Within r2SCAN meta-GGA, an O atom (bonded to 1 In, 1 Ga and 1 Zn; 3.62 Å from the defect) at an O vacancy (charge +2; the missing O was bonded to 2 In and 1 Ga; nearest metals In at 2.3 Å, In at 2.5 Å, Ga at 3.0 Å, In at 3.2 Å and Ga at 3.4 Å) in amorphous InGaZnO₄ (a-InGaZnO₄) (remark: such values missed their lab check; a learned potential made the glass) is found to have a ¹⁷O quadrupole coupling C_Q (eQV_zz/h) of -4.67 MHz and a quadrupole asymmetry parameter η of 0.68.